1. LaPtSi (Fdd2): DFT-HSE06 average volume per atom 22.1 Å3/atom